First-principles data

Crystal, Symmetry, Method, Remark, Result, lab value
orthorhombic ordered Sc0.5Al0.5N, "Pmc2_1, no. 26", r²SCAN, -, formation energy -1.71 eV per atom, -
(113) orthorhombic Ti2GaGe3 surface, "Amm2, no. 38", r²SCAN, -, surface energy 1.34 J/m², -
rhombohedral Sr3ScRhO6, "R-3c, no. 167", r²SCAN+rVV10, -, magnetic moment 0.00 μB per atom, -
rhombohedral Ca3IrO6, "R-3, no. 148", r²SCAN, -, volume 13.8 Å³ per atom, -
tetragonal Ag2AlBS4, "I-4, no. 82", r²SCAN, -, "hole mass in the heaviest direction 2.26 mₑ; holes' distance to the next band at their edge 0.58 eV; holes' least distance to the next band, among the states near their edge 0.37 eV; distance from the holes' edge to the other spin's 0.00 eV", -
S, Pnnm, HSE06+D3, -, formation energy 0.01 eV per atom, "S (monoclinic, P21/c): formation enthalpy = 0.071 kcal/mol, or 0.00308 eV/atom (298.15 K)"
tetragonal Cs4BaI5, "I4/m, no. 87", "r²SCAN, from the Fermi surface", -, mean plasma frequency 1.73 eV, -
(210) cubic TiTa2Mo surface, "F-43m, no. 216", r²SCAN, -, surface energy 2.53 J/m², -
orthorhombic K2SiN2, "Ibam, no. 72", r²SCAN, -, calculated band gap 2.56 eV, -
(211) orthorhombic CaTa2O6 surface, "Pbcn, no. 60", r²SCAN, -, surface energy 1.10 J/m², -
cubic V2SiO4, "Fd-3m, no. 227", r²SCAN+U, -, shear modulus 109 GPa; Young's modulus 278 GPa, -
tetragonal CdSn2As2, "I4_1/amd, no. 141", r²SCAN+rVV10, -, magnetic moment 0.00 μB per atom, -
tetragonal In4PbBi3, "I4/mcm, no. 140", "r²SCAN+rVV10, for the best-conducting or the mean polarisation", -, energy of the lowest plasmon for the best-conducting or the mean polarisation 12.72 eV, -
orthorhombic Nb3SiTe6, "Pnma, no. 62", "r²SCAN, intrinsic part, bands filled at 300 K", without its moments, spin Hall conductivity in r2SCAN with the spin along its own flow 7 ħ/e S/cm; spin Hall conductivity in r2SCAN -20 ħ/e S/cm, -
tetragonal Al11Se16, "P-4m2, no. 115", r²SCAN, -, density 4.42 g/cm³; energy above competing phases 63 meV/atom; cohesive energy 3.90 eV/atom; states at Fermi level 0.11 per eV per atom, -
CdI2-type ZrSe2, -, rev-vdW-DF2, -, magnetic moment 0.00 μB per atom, -